Calculated properties

Q: What does DFT (r2SCAN) give for Sc4PtCo2Ga (space group R-3m)?
A: The magnetic moment is 0.20 μB/atom.

Task: estimate the PBEsol+SOC result for CuO6V2 (space group P-1, no. 2) (+2% axial strain in the [001] direction).
Answer: magnetic moment 0.11 μB/atom

Task: estimate the r2SCAN+rVV10 result for ClCr2ITe2 (space group Pmm2, no. 25).
Answer: magnetic moment 1.02 μB/atom

Q: What does DFT (PBEsol) give for Cu2Ni5Ru (space group P-6m2, no. 187) (at a pressure of 10 GPa)?
A: The magnetic moment is 0.37 μB/atom.

Task: estimate the optB86b-vdW result for a 2D slab of PtSe2Te2V.
Answer: magnetic moment 0.14 μB/atom

Task: estimate the hybrid DFT (HSE06) result for GePt2Pu2 (space group P4/mbm, no. 127) (remark: not the ground state; doubtful: the cell isn't fully relaxed).
Answer: magnetic moment 2.02 μB/atom

Q: What does DFT (PBEsol) give for CsFeI2Br (space group C2/m) (spins up-up-down)?
A: The magnetic moment is 0.27 μB/atom.

Q: What does DFT (r2SCAN) give for CuMnO2 (space group P-1, no. 2) (+1% strain along [100], no Poisson relaxation)?
A: The magnetic moment is 0.00 μB/atom.

Task: estimate the DFT (PBEsol) result for Cu2HfMnS4 (space group I-42m, no. 121) (biaxially strained by +2% in the (010) plane).
Answer: magnetic moment 0.00 μB/atom

Q: What does DFT (PBEsol) give for NiO (space group R-3m, no. 166)?
A: The magnetic moment is 0.00 μB/atom.

Q: What does DFT (r2SCAN) give for Ti2Ag (space group Cmmm)?
A: The magnetic moment is 0.82 μB/atom.

Q: What does hybrid DFT (HSE06) give for CoMn4Ni4Pt (space group P4/m, no. 83) ((001) plane strained biaxially by +3%, remaining dimensions unchanged) (remark: not the ground state)?
A: The magnetic moment is 2.09 μB/atom.

Task: estimate the DFT (PBEsol) result for Co21Ga2B6 (space group Fm-3m) (at 2 GPa).
Answer: magnetic moment 0.69 μB/atom

Task: estimate the PBEsol+U result for BiCeCu2O2Se2 (space group P4mm, no. 99).
Answer: magnetic moment 0.11 μB/atom

Task: estimate the vdW-DF-cx result for PtS8Sn2V (space group P2/m, no. 10) (-3.6% axial strain in the [100] direction).
Answer: magnetic moment 0.08 μB/atom

Q: What does DFT (r2SCAN) give for gamma′-Co3Ti (biaxially strained by -3% in the (110) plane) (remark: doubtful)?
A: The magnetic moment is 0.70 μB/atom.

Q: What does DFT (r2SCAN) give for RuPd3Co2 (space group P3m1)?
A: The magnetic moment is 0.85 μB/atom.

Task: estimate the hybrid DFT (HSE06) result for Cu4Fe3Ni (space group P-4m2, no. 115).
Answer: magnetic moment 1.27 μB/atom

Q: What does r2SCAN+SOC give for Al2Pu (space group P6/mmm, no. 191) (remark: not the ground state)?
A: The magnetic moment is 1.66 μB/atom.

Q: What does DFT (PBEsol) give for B2CoFe (space group Amm2, no. 38) (biaxially strained by +2% in the (100) plane) (remark: doubtful: a reported test of magnetic order or of stability may not show what is said of it)?
A: The magnetic moment is 0.22 μB/atom.

Task: estimate the DFT (r2SCAN) result for MgVRh4Ga2 (space group P4/mmm).
Answer: magnetic moment 0.15 μB/atom

Q: What does HSE03 give for CrF6Sb (space group R-3, no. 148) (lattice fixed to that of MoSbF6)?
A: The magnetic moment is 0.38 μB/atom.

Task: estimate the hybrid DFT (HSE06) result for CrSn2Te6 (space group C2/m, no. 12).
Answer: magnetic moment 0.27 μB/atom

Task: estimate the vdW-DF2 result for AlCr3MnSe8Zn (space group R3m, no. 160).
Answer: magnetic moment 1.00 μB/atom

Q: What does r2SCANh give for MoTe8VW2 (space group P3m1, no. 156)?
A: The magnetic moment is 0.08 μB/atom.

Q: What does DFT (LDA) give for MnNiSn4 (space group P4/mmm, no. 123) (remark: not the ground state)?
A: The magnetic moment is 0.54 μB/atom.

Q: What does DFT (LDA) give for WFeNi6 (space group P4/mmm) (at 10 GPa)?
A: The magnetic moment is 0.55 μB/atom.

Task: estimate the DFT (PBEsol) result for Ag2Co5Cu (space group Cmmm, no. 65).
Answer: magnetic moment 1.05 μB/atom

Task: estimate the hybrid DFT (HSE06) result for Cd3MnTe4 (space group R3m, no. 160) (antiferromagnetic order between adjacent (10-10) planes).
Answer: magnetic moment 0.00 μB/atom

Task: estimate the DFT (PBEsol) result for CrPd6Rh (space group P4/mmm, no. 123) ((110) plane strained biaxially by -3%, remaining dimensions unchanged).
Answer: magnetic moment 0.00 μB/atom

Task: estimate the DFT (r2SCAN) result for Co2FeIr2MnPb2 (space group P-4m2, no. 115) (lattice fixed to that of MnFeIr2Co2Ga2).
Answer: magnetic moment 1.37 μB/atom

Task: estimate the DFT (r2SCAN) result for Fe7Au9 (space group I4/mmm) (remark: not the ground state).
Answer: magnetic moment 0.18 μB/atom